With r2SCAN, we obtain for CoNi2Pd6 [#69] a states at the Fermi level of 0.79 per eV per atom.
With r2SCAN, we obtain for RhCuSi [#129] a states at the Fermi level of 0.13 per eV per atom.
With r2SCAN, we obtain for TaNiIr [#12] a states at the Fermi level of 0.54 per eV per atom.
With r2SCAN, we obtain for Mn4P3 [#12] a states at the Fermi level of 0.42 per eV per atom.
With r2SCAN, we obtain for VRuRhGa [#99] a states at the Fermi level of 0.63 per eV per atom.
Calculations on Ta4Nb3Pt [#123] with r2SCAN yield a states at the Fermi level of 0.62 per eV per atom.
With r2SCAN, we obtain for Ti2Ni3Si4 [#64] a states at the Fermi level of 0.42 per eV per atom.
Calculations on Zr2NbGa [#123] with r2SCAN yield a states at the Fermi level of 0.79 per eV per atom.